First-principles data

free-standing (101)-oriented film of polar orthorhombic HfO2 (Pmn21, 6 cation layers thick), indexed on a 3.4 × 5.1 × 3.8 Å cell, with 1 × (F⁻ added on the positive face and O replaced by F on the negative face) per 26 Å² cell
functional: one-shot HSE06 on r2SCAN+rVV10 orbitals and geometries
remark: not checked against measurements; it may have no barrier to the lower form; only metastable; the k-mesh can miss a band edge
Eea relative to the bulk conduction-band edge (positively polarised face): 2.20 eV
electron affinity χ of the negatively poled surface, referenced to the bulk conduction band minimum: 2.17 eV

a free-standing (210) film of 5 cation layers cut from antipolar orthorhombic (Pbca) Hf0.5Zr0.5O2, indexed on a 10.0 × 5.2 × 5.1 Å cell, Hf and Zr in alternate planes, bare
functional: r2SCAN+rVV10
remark: not checked against measurements; the k-mesh can miss a band edge
EEA from the bulk CB edge on the high-vacuum-level side of the film: 1.94 eV
electron affinity (EA) based on the bulk conduction band edge, on the side where the vacuum level is lower: 1.74 eV

slab model of the orthorhombic Pca21 ZrO2 (001) surface (free-standing, 3 cation layers), polar axis c, with 1 × (OH⁻ added on the positive face and H⁺ added on the negative face) per 27 Å² cell
functional: r2SCAN+rVV10
remark: not checked against measurements; sensitive to the arrangement of H; the k-mesh can miss a band edge
Eea relative to the bulk conduction-band edge (positively polarised face): 2.50 eV
electron affinity χ of the negatively poled surface, referenced to the bulk conduction band minimum: 2.75 eV